{"formula": "Co4Ag", "sg": "R-3m, #166", "xc": "PBEsol", "volume [Å³ per atom]": 11.8}